Q: What does r2SCAN meta-GGA give for LuThNi₁₀ intermetallic (space group Pmmm, no. 47)?
A: The volume is 13.3 Å³/atom.

Q: What does r2SCAN meta-GGA give for the (0001) facet of V₆Fe₇ intermetallic (space group R-3m, no. 166)?
A: The surface energy is 2.58 J/m2.

Q: What does r2SCAN meta-GGA give for silver iridium sulfide (AgIrS₂) (space group R-3m, no. 166)?
A: The density is 7.71 g/cm³, the energy above competing phases is -3 meV/atom and the cohesive energy is 4.37 eV/atom.

Task: estimate the r2SCAN meta-GGA result for cadmium beryllium oxide (Cd₂BeO₃) (space group Cmc2₁, no. 36).
Answer: shear modulus 42 GPa and Young's modulus 115 GPa